{"compound": "AgNa2O4P", "space_group": "I-42m", "system": "(100)-oriented surface, 12.1 Å film", "method": "r²SCAN", "ionization potential [eV]": 4.86}
{"compound": "GeIr2Mg4Si", "space_group": "P-6m2", "system": "(11-20)-oriented surface, 8.4 Å film", "method": "r2SCAN+SOC", "work function [eV]": 4.16}